HSE06 ΔSCF on r2SCAN+rVV10 geometries predicts that a C atom (bonded to 3 H and C; 1.4 Å above the adsorbate-free surface's top heavy atom; one of 2 alike) of intact adsorbed InEt3 on α-cristobalite SiO2(101) with 4.9 Q³ silanols/nm² (coverage 0.61 per nm²) (remark: its lab check passed, but had no case like this) has a core-level C 1s binding energy (from the vacuum level of the adsorbate-free surface, calibrated to one measured line) of 289.37 eV.